| compound | symmetry | system | functional | result | experimental value |
|---|---|---|---|---|---|
| Y3O3TeCl | R3m | - | DD-RSH-CAM with spin-orbit coupling | theoretical band gap 1.80 eV | - |
| cubic PbTiO3 | Pm-3m | - | r2SCAN | density 8.26 g/cm³; energy above competing phases 30 meV/atom; cohesive energy 5.72 eV/atom | PbTiO3 (tetragonal perovskite, P4mm): density = 7.97 g/cm³ |
| Cu2Te | Pbcm | no spin | r2SCAN+rVV10 | density 8.23 g/cm³; cohesive energy 3.55 eV/atom; states at Fermi level 0.156 per eV per atom | Cu2Te (hexagonal, P6/mmm): density = 7.27 g/cm³; Cu2Te (phase not stated): cohesive energy = 3.18 eV per atom (heats of formation) |
| (110)-oriented TlPm3Ca3CSbN surface | P4mm, tetragonal | - | r2SCAN | surface energy 0.98 J/m2 | - |
| Rh2FeMgSc2 | P-3m1, trigonal | double counting: fixed, bands: r2scan, kelvin: 600 | r2SCAN+DMFT at 600 K with a fixed double counting, paramagnetic | paramagnet's gap by DMFT 0.0 eV; paramagnet's largest lasting local moment along one axis by DMFT 0.95 μB; largest instantaneous local moment along one axis by DMFT 1.82 μB | - |
| RuPoBr6 | R3, rhombohedral | - | r2SCAN+rVV10 | magnetic moment 0.00 μB/atom | - |
| VRuAlO5 | P2/c, monoclinic | - | r2SCAN+U | largest atomic moment 0.83 μB; magnetisation 0.00 T; size of the spin polarisation at Fermi level 99 % | - |
| SrSn2Sb2As4 | P-3m1 | - | r2SCAN | formation energy -0.34 eV/atom | - |